{"compound": "Si2ON2", "space_group": "Cmc21", "system": "interstitial Au", "method": "DD-RSH-CAM", "remark": "this charge state isn't settled", "r_min(Au–Si), charge state q = -3 [Å]": 2.57}
{"compound": "GeSi3", "space_group": "P-4m2", "system": "Au on Ge's site, an ordered alloy", "method": "r2SCAN meta-GGA", "r_min(Au–Si), charge state q = 0 [Å]": 2.40, "magnitude of the Au displacement from its lattice site for defect charge 0 [Å]": 0.02}
{"compound": "3C-SiC", "space_group": "F-43m", "system": "Au on C's site", "method": "r2SCAN meta-GGA", "remark": "this charge state isn't settled", "r_min(Au–Si), charge state q = 0 [Å]": 2.27, "magnitude of the Au displacement from its lattice site for defect charge 0 [Å]": 0.20}
{"compound": "zinc-blende Ge0.5Si0.5", "system": "Au_i defect", "method": "HSE06 hybrid DFT", "r_min(Au–Si), charge state q = +1 [Å]": 2.43, "r_min(Au–Si), charge state q = 0 [Å]": 2.44}